{"compound": "C17H15NO4", "space_group": "#1", "system": "+1% biaxial strain in the (001) plane", "method": "rVV10", "strain normal to the (001) plane [%]": -1.385}